Calculated properties

Crystal; Space group; Case; Method; Result
ordered Cd0.5Zn0.5O; P3m1; external pressure of 5 GPa; PBEsol; "a-axis length 3.319 Å; unit cell dimension c 16.78 Å; theoretical density 6.531 g/cm³; mean nearest-neighbour distance 2.022 Å; shortest bond length from Zn to its first coordination sphere 1.916 Å; longest Zn–neighbour distance in the first coordination sphere 1.998 Å"
Zn3O2Se; P-6m2; external pressure of 5 GPa; PBEsol; "a-axis length 3.412 Å; unit cell dimension c 16.91 Å; theoretical density 5.985 g/cm³; mean nearest-neighbour distance 2.055 Å; Zn-site bond distance averaged over the first neighbor shell 2.025 Å"